{"formula": "PaKI6", "sg": "C2/m, No. 12", "xc": "r2SCAN+rVV10", "effective mass of holes in the b direction [m_0]": 0.75, "hole mass 13° off the ab-plane normal [m_0]": 1.5, "effective mass of holes at 13° to the a-axis [m_0]": 3.3}
{"formula": "TaNbMo6", "sg": "P4/mmm", "xc": "r²SCAN", "average QTAIM charge of Ta [e]": 0.59, "average QTAIM charge of Nb [e]": 0.65, "average QTAIM charge of Mo [e]": -0.21}
{"formula": "Pd4TaZr", "sg": "Cmmm, No. 65", "xc": "r²SCAN", "density of electronic states at εF [per eV per atom]": 0.33}
{"formula": "gadolinium polonide", "sg": "P-6m2, No. 187", "xc": "r2SCAN+rVV10", "imaginary part of the interband dielectric function at 3 eV": 8.7, "imaginary part of the interband dielectric function at 5 eV": 12}
{"formula": "Cr6V5Ta", "sg": "Cmmm, No. 65", "xc": "r²SCAN", "tantalum site moment [μB]": -0.18}
{"formula": "Zn2Tb", "sg": "Imma, No. 74", "xc": "r²SCAN", "imaginary part of the interband dielectric function at 3 eV": 8.2, "imaginary part of the interband dielectric function at 5 eV": 8.8}
{"formula": "SnIr5Hf2", "sg": "Pbam, No. 55", "xc": "r²SCAN", "reflectance at a wavelength of 450 nm [%]": 54, "reflectance at a wavelength of 550 nm [%]": 53, "reflectance at a wavelength of 633 nm [%]": 52, "reflectance at a wavelength of 650 nm [%]": 52}
{"formula": "Ag3Sr2Ge", "sg": "Pmm2, No. 25", "xc": "r²SCAN", "average Bader volume per Sr atom [Å^3]": 20.0, "average Bader volume per Ag atom [Å^3]": 28.8, "average Bader volume per Ge atom [Å^3]": 29.1}
{"formula": "Sc4MgHf", "sg": "P4/mmm", "xc": "r²SCAN", "real part of the dielectric function at 633 nm": -4.1, "ε″(633 nm)": 14}
{"formula": "SnZnBi2O6", "sg": "P21/c, No. 14", "xc": "r2SCAN shifted to the HSE06 gap with spin–orbit coupling", "photon energy hν at the 1 per micron onset of direct absorption [eV]": 3.66, "calculated blueshift of the absorption onset from the bandgap [eV]": 0.10, "photon energy hν at the 10 per micron onset of direct absorption [eV]": 3.75, "direct absorption coefficient at 589 nm [per μm]": 0.00, "theoretical maximum power conversion efficiency of a 0.5 μm thick solar cell from direct absorption [%]": 0.7}
{"formula": "Pt5Rh3", "sg": "P4/mmm, No. 123", "xc": "r²SCAN", "absorption cross section per unit volume of a small sphere in water from 400 to 700 nm [μm²/μm³]": 9.2, "absorption cross section per unit volume of a small sphere in water from 700 to 1350 nm [μm²/μm³]": 1.7}
{"formula": "SnNp3Tl2S8", "sg": "R3m, No. 160", "xc": "r2SCAN+rVV10", "conduction-band effective mass [m_0]": 25.00}
{"formula": "ZnAuNi", "sg": "Cm, No. 8", "xc": "r²SCAN", "Ni 3d PDOS per atom integrated over occupied states": 9.0, "centroid of the occupied Ni 3d PDOS (EF = 0) [eV]": -1.36, "Au 5d PDOS per atom integrated over occupied states": 9.7, "centroid of the occupied Au 5d PDOS (EF = 0) [eV]": -5.29, "Zn 3d PDOS per atom integrated over occupied states": 10, "centroid of the occupied Zn 3d PDOS (EF = 0) [eV]": -7.64}
{"formula": "C18H42O2OsP2", "sg": "P-1, No. 2", "xc": "r2SCAN+rVV10", "elastic stiffness constant C44 [GPa]": 16.0, "elastic stiffness constant C55 [GPa]": 5.8, "elastic stiffness constant C66 [GPa]": 4.3, "elastic stiffness constant C14 [GPa]": 1.7, "elastic stiffness constant C15 [GPa]": -2.6, "elastic stiffness constant C16 [GPa]": -0.6}
{"formula": "KLiMnO2", "sg": "C2/m", "xc": "r2SCAN+U", "elastic stiffness constant C46 [GPa]": -0.6}
{"formula": "Bi4AgPd15", "sg": "P4/mmm, No. 123", "xc": "r²SCAN", "Bi 6p PDOS per atom integrated over occupied states": 2.9, "centroid of the occupied Bi 6p PDOS (EF = 0) [eV]": -4.70}